formula & symmetry & system & functional & remark & log10 of the vacancies per host atom needed to trap half of the O (100 °C) & log10 of the vacancies per host atom needed to trap half of the O (400 °C) & log10 of the vacancies per host atom needed to trap half of the O (800 °C) \\
\hline
Re & P63/mmc & O trapped at a vacancy & RPBE on rescaled r2SCAN geometries & not checked against measurements & -30.0 & -16.8 & -10.7 \\